{"compound": "TiMo5N6", "space_group": "I4/mmm", "method": "TM", "density of states within about 0.4 eV of the Fermi energy [states/eV per atom]": 0.341}
{"compound": "MgSc4RuGa2", "space_group": "R-3m", "system": "neutral Ga-on-Ru antisite defect (GaRu), 32-atom cell", "method": "HSE06 hybrid DFT", "density of states within about 0.4 eV of the Fermi energy [states/eV per atom]": 0.316}
{"compound": "La2Zn2Al3", "space_group": "Cmcm", "system": "substitutional Y on the La site (YLa) (12-fold site), 25% Y", "method": "DFT-LDA", "density of states within about 0.4 eV of the Fermi energy [states/eV per atom]": 0.568}
{"compound": "Hf3Zr3In", "space_group": "P63/m", "method": "optB88-vdW", "density of states within about 0.4 eV of the Fermi energy [states/eV per atom]": 1.060}
{"compound": "Mo3ReS4Se4", "space_group": "Imm2", "system": "substitutional W on the Mo site (WMo) (next to 4 S and 2 Se), 1 in 6", "method": "DFT-LDA", "remark": "doubtful: the average over energy may be far from the value at the Fermi level itself, and can even change the other way", "density of states within about 0.4 eV of the Fermi energy [states/eV per atom]": 0.236}
{"compound": "Cr4VTe8", "space_group": "P-3m1", "method": "MS-B86bl", "density of states within about 0.4 eV of the Fermi energy [states/eV per atom]": 0.421, "spin polarization near the Fermi level [%]": 60.66, "largest atomic spin magnetic moment [μB]": 3.315}
{"compound": "ZrFeNiSi2", "space_group": "I-4m2", "system": "neutral Ni-on-Zr antisite defect (NiZr), 25-atom cell", "method": "r²SCAN+SOC", "density of states within about 0.4 eV of the Fermi energy [states/eV per atom]": 0.572}
{"compound": "BaMgCu2", "space_group": "R-3m", "system": "Ag substituting for Mg, 1 in 8", "method": "r²SCAN+rVV10", "density of states within about 0.4 eV of the Fermi energy [states/eV per atom]": 0.486}
{"compound": "MnRh", "space_group": "Pm-3m", "system": "Ru substituting for Rh, 1 in 16", "method": "SOGGA", "density of states within about 0.4 eV of the Fermi energy [states/eV per atom]": 0.785, "spin polarization near the Fermi level [%]": 72.33, "net magnetic moment of the simulation cell (spin only) [μB]": 63.59, "largest atomic spin magnetic moment [μB]": 3.389}
{"compound": "Zr2V3Cr", "space_group": "R-3m", "system": "substitutional Ti on the vanadium site (Ti_V), 1 in 12", "method": "r2SCAN meta-GGA", "density of states within about 0.4 eV of the Fermi energy [states/eV per atom]": 1.343}
{"compound": "cubic Laves phase TaCr2", "system": "substitutional Mo on the Ta site (MoTa), 12.5% Mo", "method": "optB86b-vdW", "density of states within about 0.4 eV of the Fermi energy [states/eV per atom]": 1.137}
{"compound": "Ta2MoCo8Ni", "space_group": "P3m1", "system": "neutral Co vacancy (next to 12 Co, 3 Mo and 1 Ta), 36-atom cell", "method": "HSE06 hybrid DFT", "density of states within about 0.4 eV of the Fermi energy [states/eV per atom]": 0.414, "spin polarization near the Fermi level [%]": -14.52, "net magnetic moment of the simulation cell (spin only) [μB]": 46.05, "largest atomic spin magnetic moment [μB]": 2.113}
{"compound": "A15 V3Ir", "space_group": "Pm-3n", "method": "DFT-LDA", "density of states within about 0.4 eV of the Fermi energy [states/eV per atom]": 0.873}
{"compound": "LuAg5", "space_group": "C2/m", "method": "HSE06 hybrid DFT", "density of states within about 0.4 eV of the Fermi energy [states/eV per atom]": 0.333}
{"compound": "WMoAl10", "space_group": "P312", "system": "substitutional Zn on the Al site (ZnAl) (site 1 of 5), 1 in 30", "method": "r2SCAN meta-GGA", "density of states within about 0.4 eV of the Fermi energy [states/eV per atom]": 0.187}
{"compound": "Sc2VRh5B2", "space_group": "P4/mbm", "system": "neutral Rh-on-vanadium antisite defect (Rh_V), 40-atom cell", "method": "r²SCAN+rVV10", "density of states within about 0.4 eV of the Fermi energy [states/eV per atom]": 0.499, "spin polarization near the Fermi level [%]": 19.15, "net magnetic moment of the simulation cell (spin only) [μB]": 3.855, "largest atomic spin magnetic moment [μB]": 1.430}
{"compound": "Ba3Sr2Sb3", "space_group": "P63/mcm", "system": "substitutional Y on the Sr site (YSr), 1 in 12", "method": "DFT (PBEsol)", "density of states within about 0.4 eV of the Fermi energy [states/eV per atom]": 0.550}
{"compound": "HfAgZn14", "space_group": "Amm2", "system": "neutral Zn vacancy (next to 14 Zn), 32-atom cell", "method": "v2-sregTM", "density of states within about 0.4 eV of the Fermi energy [states/eV per atom]": 0.303}
{"compound": "TiNiSnS3", "system": "substitutional Bi on the Sn site (BiSn) in a sheet, 1 in 6", "method": "DFT (PBEsol)", "density of states within about 0.4 eV of the Fermi energy [states/eV per atom]": 0.446}
{"compound": "CaMg2La", "space_group": "Fm-3m", "system": "neutral Ca vacancy defect (VCa), 32-atom cell", "method": "DFT (PBEsol)", "density of states within about 0.4 eV of the Fermi energy [states/eV per atom]": 0.956}
{"compound": "Mn2CoSn", "space_group": "F-43m", "method": "DFT (PBEsol)", "remark": "doubtful", "density of states within about 0.4 eV of the Fermi energy [states/eV per atom]": 0.975, "spin polarization near the Fermi level [%]": 52.19, "largest atomic spin magnetic moment [μB]": 2.969}
{"compound": "fluorite-type PtAl2", "system": "substitutional Lu on the Pt site (LuPt), 1 in 16", "method": "DFT-LDA", "density of states within about 0.4 eV of the Fermi energy [states/eV per atom]": 0.377}
{"compound": "La4Y2PSb5", "space_group": "P-1", "method": "DFT (PBEsol)", "density of states within about 0.4 eV of the Fermi energy [states/eV per atom]": 0.218, "mixing enthalpy with respect to C2/m La6PSb5 and C2/m Y6PSb5 [meV atom⁻¹]": 11.84}
{"compound": "ScAuIn5", "space_group": "P4/mmm", "method": "r2SCAN meta-GGA", "density of states within about 0.4 eV of the Fermi energy [states/eV per atom]": 0.418}
{"compound": "CaPd4P2", "space_group": "P42/mnm", "system": "La substituting for Ca, 25% La", "method": "HSE06 hybrid DFT", "density of states within about 0.4 eV of the Fermi energy [states/eV per atom]": 0.336}
{"compound": "Hf2Ti2CN3", "space_group": "P4/mmm", "system": "B substituting for C, 1 in 4", "method": "SCAN", "density of states within about 0.4 eV of the Fermi energy [states/eV per atom]": 0.342}
{"compound": "Ta4AlS8", "space_group": "F-43m", "method": "DFT-LDA", "density of states within about 0.4 eV of the Fermi energy [states/eV per atom]": 0.433}
{"compound": "Rh3Te8", "space_group": "R-3", "system": "substitutional Se on the Te site (SeTe) (4-fold site), 1 in 24", "method": "DFT (PBEsol)", "density of states within about 0.4 eV of the Fermi energy [states/eV per atom]": 0.351}
{"compound": "Sc5SiTe5", "space_group": "P-1", "method": "DFT (PBEsol)", "density of states within about 0.4 eV of the Fermi energy [states/eV per atom]": 0.297}
{"compound": "NbMoS2Se2", "space_group": "P-6m2", "system": "substitutional W on the Mo site (WMo), 1 in 4", "method": "TPSS", "remark": "doubtful: the cells may differ in a second way, such as a distortion that only some of them made, so their differences needn't come from the stated change", "density of states within about 0.4 eV of the Fermi energy [states/eV per atom]": 0.470}
{"compound": "cubic Laves phase ScNi2", "system": "substitutional Zn on the Ni site (ZnNi), 6.25% Zn", "method": "r2SCAN meta-GGA", "density of states within about 0.4 eV of the Fermi energy [states/eV per atom]": 0.724}
{"compound": "YPd2Au8", "space_group": "C2/m", "method": "MGGAC", "density of states within about 0.4 eV of the Fermi energy [states/eV per atom]": 0.363}